DFT results

With r2SCAN, we obtain for Ir at the Zn position in LN-type ZnTiO3 (on 1 of 8 sublattice sites) a substitution energy E_sub of 4.03 eV.
With HISS, we obtain for the (100) Al2SSe2 surface (Imm2) (11.4 Å thick layer) a theoretical energy gap of 3.81 eV.
Calculations on BaSrPdAg (F-43m) with r2SCAN yield an average DOS within approximately ±0.4 eV of the Fermi level of 0.517 states/eV per atom.
Calculations on Zn at the Al position (next to 6 Al and 8 Ru) in Ru3CuAl4 (Pmmm) (on 1 of 16 sublattice sites) with r2SCAN yield a substitution energy E_sub of 1.71 eV.
Calculations on a neutral Ir vacancy (site 1 of 4) in Sc2ZrIr9 (P4/mmm) (24-atom cell, from the pure elements) with PBEsol yield a formation energy E_f of 2.60 eV.
With r2SCAN, we obtain for a neutral Na vacancy (site 1 of 2) in K2Na3AuO4 (C2/m) (30-atom supercell) an average outward relaxation of the first-neighbor shell around the defect of 0.146 angstrom and a largest displacement of a host atom of 0.215 angstrom.
With WC, we obtain for a neutral Ge vacancy (site 3 of 6) in SnGe3 (C2/m) (32-atom cell, Sn-rich growth conditions) (remark: doubtful: it includes the strain energy of another functional's geometry) a formation energy E_f of 1.95 eV.
With HSE06, we obtain for Mg4N2HF (Imma) a photon energy at which the absorption coefficient reaches 10 μm⁻¹ of 4.686 eV, a power reflection coefficient at 589 nm of 11.05 %, a real refractive index (589 nm) of 1.996, an extinction coefficient at 589 nm of 0.000, a real refractive index (193 nm) of 2.279 and an extinction coefficient at 193 nm of 1.005.
With PET-OMat-S (machine-learned potential), we obtain for the (11-20) Mg5Zn surface (P-6m2) (7.8 Å thick layer) a surface formation energy of 0.62 J m⁻².
With MACE-MPA-0+D3(BJ) (machine-learned potential), we obtain for eulytite (Bi4Si3O12) a formation energy from the elements of -2.26 eV atom⁻¹.
With optB88-vdW, we obtain for neutral interstitial H in CsGaBiH (P3m1) (36-atom supercell) a theoretical energy of the lowest unoccupied state relative to the highest occupied state of 0.000 eV.
With PBEsol, we obtain for Co2PdAu6 (C2/m) an average DOS within approximately ±0.4 eV of the Fermi level of 1.020 states/eV per atom, a spin polarization P close to the Fermi level of -70.07 %, a modulus of rigidity (Hill average) of 42.28 GPa, an aggregate Young's modulus Y (VRH) of 117.7 GPa, a maximum phonon frequency at Γ (simulation cell) of 198.4 1/cm and a maximum spin magnetic moment on a single atom of 1.848 Bohr magnetons.